First-principles data

formula	case	functional	remark	binding energy (positive if bound) relative to interstitial F 7.3 Å into the InAs (Fermi level at the VBM of InAs) [eV]	binding energy (positive if bound) relative to interstitial F 7.3 Å into the InAs (Fermi level at mid-gap of InAs) [eV]	binding energy (positive if bound) relative to interstitial F 7.3 Å into the InAs (Fermi level at the CBM of InAs) [eV]
an In dangling bond (backed by two As and two O) with added F near the interface of Al2O3 on In-terminated InAs(001)	1.0 Å into the InAs from interface 1, the upper cation-terminated (001) face of InAs against Al2O3	hybrid DFT (HSE06)	one site in one model; the site was built around H, so may be tight; a lower structure may be missing; the passivant also bonds to other atoms; not checked against measurements	0.28	0.43	0.43